{"formula": "surface reaction SiHOH_ads → OH_ads + SiH_ads over Ru(10-11)", "xc": "r2SCAN+rVV10//rev-vdW-DF2", "remark": "the same calculation in rev-vdW-DF2 missed its lab check", "activation barrier from the adsorbed reactant [eV]": 0.77}
{"formula": "wurtzite BeO", "sg": "P63mc, #186", "case": "interstitial C atom, in the lowest form on its migration path", "xc": "DFT (PBEsol)", "remark": "a rival form or path lies close; not checked against measurements", "relaxation volume (charge -2, Fermi level at the valence band top) [Å³]": 19.3, "relaxation volume (charge -2, Fermi level at the conduction band bottom) [Å³]": 3.9}